DFT results

IrSiTe in P21/c
functional: DFT-PBEsol
lowest zone-center optical phonon frequency (negative if imaginary): 89.72 cm-1

Rb2Li2SeTe in P4mm, on the lattice of K2Li2SeTe
functional: DFT-PBEsol
lowest zone-center optical phonon frequency (negative if imaginary): 66.42 cm-1